ZrSnS4 (P2/m), sheet, 2 layers / r2SCAN+D3(BJ) / electron affinity (EA) 6.35 eV